DFT results

Formula & Symmetry & Case & Functional & Remark & Strain normal to the (0001) plane [%] \\
\hline
KYS₂ & R-3m & biaxial ε∥ = +1.5%, (0001) plane & GGA-PBE & - & -0.931 \\
GaAlBi2 & P3m1 & +3% biaxial strain in the (0001) plane & GGA-PBEsol & - & -1.419 \\
CuPt-type In₀.₅Ga₀.₅As & - & biaxial ε∥ = +2.4%, (0001) plane & GGA-PBEsol & - & -1.353 \\
Ge₂Si₃C₃Sn₂ & P3m1 & biaxial ε∥ = +1%, (0001) plane & rev-vdW-DF2 & - & -0.311 \\
SnReSSe3 & P3m1 & -3% biaxial strain in the (0001) plane & PBE+D3(BJ) & doubtful & 3.682 \\
InGaAl₄N₆ & P3m1 & biaxial ε∥ = +0.75%, (0001) plane & GGA-PBEsol & - & -0.420 \\
Ni₂In₃ & P-3m1 & biaxial ε∥ = -1%, (0001) plane & GGA-PBE & - & 0.615 \\
Ta₃C₂Si & P6₃/mmc & biaxial ε∥ = -1%, (0001) plane & r²SCAN & doubtful & 1.205 \\
LaYGeI₂ & R3m & biaxial ε∥ = +2%, (0001) plane & PBE+D3(BJ) & - & -1.441 \\
1T-PtSe2 & P-3m1 & -1.2% biaxial strain in the (0001) plane & PBE+D3(BJ) & - & 1.695 \\
TiPt3S6Se2 & P3m1 & +2.4% biaxial strain in the (0001) plane & PBE+D3(BJ) & - & -3.084 \\
IrRh₂ & P-3m1 & biaxial ε∥ = -2.4%, (0001) plane & GGA-PBE & - & 1.312 \\